DFT results

* one Ar atom on free-standing monolayer 1H-MoS2 with a hole of one ring (three Mo and three S columns), at the physisorption minimum: r²SCAN+rVV10 computed gap between the filled and empty levels at Γ (in a periodic sheet of 72 atoms) 0.48 eV